Simulation summary

Compound & System & Functional & Remark & Result \\
\hline
Ru(0001) with a quarter monolayer of atomic oxygen adsorbed at hcp hollows in a (2×2) arrangement & Br atom (bonded to Ti, and to 2 Ru of the surface; Br-Ti 2.86 Å, Br-surface Ru 2.61 to 2.62 Å) of intact adsorbed TiBr4, coverage 0.99 × 10¹⁴ cm⁻² & PBEsol ΔSCF on r2SCAN+rVV10 geometries & its lab check passed, but had no case like this; partly dissociated, with a bond stretched by over 18%; at best metastable, as a reacted form is lower; a bond of the surface opens & Br 3d5/2 binding energy (referenced to the Fermi level, calibrated to one measured line) 69.09 eV \\
adsorbate-free Co(0001) & Br atom (bonded to 3 Co of the surface; one of 2 alike) of reacted Br2 (split into 2 × Br (on Co)), coverage 1.19 × 10¹⁴ cm⁻² & PBEsol ΔSCF on r2SCAN+rVV10 geometries & other products may be lower & Br 3d5/2 binding energy (referenced to the Fermi level, calibrated to one measured line) 69.09 eV \\
adsorbate-free Ir(111) & Br atom (bonded to Si) of intact adsorbed SiBr4, coverage 0.98 × 10¹⁴ cm⁻² & PBEsol ΔSCF on r2SCAN+rVV10 geometries & its lab check passed, but had no case like this; at best metastable, as a reacted form is lower; a charge-transfer final state, so the main line may lie higher & Br 3d5/2 binding energy (referenced to the Fermi level, calibrated to one measured line) 68.75 eV \\
bare monoclinic ZrO2(-111) & Br atom (bonded to 2 Zr of the surface) of reacted SiBr4 (split into Br3Si (on O and Zr) and Br (on Zr)), coverage 0.75 per nm² & r2SCAN ΔSCF on r2SCAN+rVV10 geometries & its lab check passed, but had no case like this; other products may be lower & Br 3d5/2 binding energy (referenced to the vacuum level of the adsorbate-free surface, calibrated to one measured line) 73.40 eV \\
adsorbate-free Cu(111) & Br atom (in BrGa; bonded to Ga) of reacted GaBr3 (split into BrGa (on Cu) and 2 × Br (on Cu)), coverage 1.14 × 10¹⁴ cm⁻² & PBEsol ΔSCF on r2SCAN+rVV10 geometries & its lab check passed, but had no case like this; other products may be lower; a charge-transfer final state, so the main line may lie higher & Br 3d5/2 binding energy (referenced to the Fermi level, calibrated to one measured line) 68.92 eV \\
SiO2/Si3N4 & added Br atom (bonded to 1 Si at 2.19 Å; 1.0 Å into the amorphous SiO2 from the interface) at a Si dangling bond (backed by two N and one O) with added Br (charge 0; 0.2 Å into the amorphous SiO2 from the interface) in a stack & r2SCAN ΔSCF on HSE06 geometries & atoms' shifts narrowly missed their lab check; one small model of the interface & Br 3d5/2 core-level binding energy referenced to the a-Si3N4 VBM (calibrated against one experimental line) 68.47 eV \\